Simulation summary

Within PBEsol ΔSCF on r2SCAN geometries, a Mg-on-B substitution in BN (F-43m) (charge -1, atom: B with 4 N at 1.50 to 1.59 Å, 2.6 Å from the defect) (remark: such values missed their lab check, which had only other elements) is found to have a B 1s core-level shift relative to the perfect crystal of -0.73 eV.